Within r²SCAN+rVV10, O vacancy in the vicinity of the a-InGaZnO₄/a-SiO₂ interface (model no. 2) (5.4 Å into the amorphous SiO2 from interface 1, total charge 0, reaction: Si-Si + a free H atom → Si• + H-Si, or a bridge of H) (remark: one path at one site in one model; the start was held apart, and is no minimum; not checked against measurements) is found to have an energy of the initial state relative to the neutral site alone and a free H atom of -0.05 eV.